Calculated properties

Q: What does PBEsol give for BaCaBO₃F (P6̄, hexagonal)?
A: The electron effective mass m* is 0.51 m_e.